First-principles data

hexagonal lanthanum(III) oxide [P-3m1], Ag substitutional on La; DD-RSH-CAM (remark: less sure for a partly filled d or f shell; r2SCAN misplaces the host's 4f levels; a lower state may be missing; the host's gap may be too wide); transition level above valence band (-2/-4): 5.27 eV; transition level below conduction band (-2/-4): 0.96 eV
Si3H8* dissociation into SiH3SiH2* and SiH3* on the Si/Ti-terminated Ti5Si3(0001) surface; rev-vdW-DF2 (remark: this method missed its lab check; the program warned about an electronic state; it probably has a faster way to split; no saddle, as the path falls straight to the products; the top lies below the separated reactants or products); energy of the proposed path's top above the adsorbed reactant: -0.08 eV; energy of the proposed path's top relative to the gas-phase reactant: -2.72 eV
a-InZnO (In:Zn = 5:1), Zn atom (bonded to 4 O; 2.90 Å from the defect) at interstitial H (charge -1; as a hydroxyl; nearest metals In at 2.6 Å, In at 2.6 Å, In at 2.7 Å, Zn at 2.9 Å and In at 2.9 Å); LAK on r²SCAN geometries (remark: such values missed their lab check; a learned potential made the glass; it may ionize in a larger cell; metals trap two of the electrons, and in HSE06 such forms are almost never as stable as charge +1; includes a lasting rearrangement of the glass); quadrupole coupling C_Q of ⁶⁷Zn: 19.8 MHz
InGaAs2, struck Ga lattice atom, CuAu-ordered zinc-blende lattice, recoiling atom coordinated by 4 As, 144-atom supercell at 0 K, launched along [-0.61 -1 0.69] (12° from the nearest bonded neighbour), 0.5 Å impact parameter on the As atom 2.4 Å ahead; r²SCAN molecular dynamics; greatest kinetic energy of any other atom (after a recoil of 17.2 eV): 12.0 eV
the sublimation 1/4 Ag4(C6H14PSSe)4(s) → AgC6H14PSSe(g) (C6H14PSSe has SMILES CC(C)P(=S)([Se-])C(C)C), molecular crystal, space group P21/c, 4 formula units per primitive cell, an ordered model of a disordered crystal; r²SCAN-D4//rev-vdW-DF2 (remark: the same calculation in rev-vdW-DF2 missed its lab check on differences between like compounds); static sublimation energy (no vibrations): 226.5 kJ/mol; sublimation enthalpy at 298 K (estimated as the static energy minus 2RT): 221.5 kJ/mol
α-Al2O3 [R-3c], H on O's site; G0W0@r²SCAN + r²SCAN relaxation energies (remark: the carriers may be the host's own; a charge may not be stable; the host's gap may be too narrow; not converged with the cell's size; not checked against measurements); transition level above valence band (0/-1): 7.72 eV
Ni solute at the Rh(111)∥bcc-Ta(110) CSL interface, one solute per 0.75 nm² of interface, lattice-matched at 6:5 surface cells with a 19.5° twist, mismatch strain of -0.4% and -2.4% taken up by Ta; DFT (r2SCAN) (remark: not checked against measurements; an idealized interface, with no sites tried inside the Ta); segregation energy from a substitutional site in bulk Rh (negative if bound) (most stable site): -0.09 eV
CoSi2(111) with Si–Co–Si trilayer termination and 12.8 N atoms nm⁻² adsorbed on the initially clean surface, reaction 1/2 N2(g) → N(surface), surface unit cell of 1.10 nm²; r²SCAN+rVV10 (remark: not checked against measurements; a rebuilt layer, which a real surface needn't reach); mean reaction energy (from zero up to this coverage): -1.44 eV; mean reaction energy (from 8.2 per nm² up to this coverage): -2.00 eV